Simulation summary

Q: What does HSE06 hybrid DFT give for Ta3NbW2Mo2 (space group I4mm)?
A: The formation enthalpy is -0.14 eV atom⁻¹.

Q: What does r2SCAN meta-GGA give for BeZn2CdSeTe3 (space group Pm)?
A: The electron effective mass m* is 0.14 m0.

Task: estimate the GGA-PBEsol result for ordered Sn0.125Si0.875 (space group P3m1) (under biaxial strain of +2.4% in the (0001) plane).
Answer: volume 22.4 A^3/atom

Q: What does r2SCAN meta-GGA give for Mg3Cd3Se2Te4 (space group P3m1) (+0.5% biaxial strain in the (0001) plane)?
A: The ε⊥ (normal to the (0001) plane) is -0.408 %.

Task: estimate the r2SCAN+rVV10 result for PdNi2Tl (space group P4/mmm).
Answer: formation enthalpy 0.11 eV atom⁻¹

Q: What does GGA-PBEsol give for Li2RhSb (space group F-43m)?
A: The min. optical phonon freq. at Γ (imag. as negative) is 164.0 cm⁻¹ and the electron MFP at 300 K is 6.431 nm.

Task: estimate the r2SCAN meta-GGA result for Ca2RhNiZn (space group Imm2) (3 GPa) (remark: without LO-TO splitting).
Answer: ω_max(Γ) 230 cm⁻¹

Task: estimate the BEEF-vdW result for MgTiZn2 (space group Fm-3m) (remark: without LO-TO splitting).
Answer: ω_max(Γ) 257 cm⁻¹

Task: estimate the LDA+SOC result for CdAlInS4 (space group I-4) (remark: doubtful: it includes the strain energy of another functional's geometry).
Answer: energy of mixing ΔE_mix (reference states: CdIn2S4 and CdAl2S4, both in space group I4/m) 2.613 meV/atom

Q: What does GGA-PBEsol give for Ca2YS3 (space group P-3m1) (remark: without LO-TO splitting)?
A: The ω_max(Γ) is 307 cm⁻¹.

Task: estimate the r2SCAN meta-GGA result for Sr2GeO4 (space group Ama2).
Answer: min. optical phonon freq. at Γ (imag. as negative) 71.66 cm⁻¹, orientationally averaged electronic relative permittivity εr,∞ 3.171 and static refractive index n(0) averaged over directions 1.781

Task: estimate the GGA-PBEsol result for ordered AlSb0.75As0.25 (space group R-3m) (1.5 GPa).
Answer: density of states within about 0.2 eV of the Fermi energy 0.404 states/eV per atom

Task: estimate the r2SCAN meta-GGA result for Zr2RuZn (space group P4/mmm) (remark: without LO-TO splitting).
Answer: ω_max(Γ) 231 cm⁻¹

Task: estimate the r2SCAN meta-GGA result for ordered Mg0.4Cd0.6Te (space group I-4m2) (remark: doubtful: two programs disagree under PBEsol).
Answer: linear CTE α_avg (300 K) 4.792 ppm/°C

Task: estimate the r2SCAN meta-GGA result for MnSiO3 (space group R-3).
Answer: largest single-site spin moment (m_max) 4.257 μB

Task: estimate the PET-OMat-S (machine-learned potential) result for β-PtI2 (space group P21/c).
Answer: volume 39.7 A^3/atom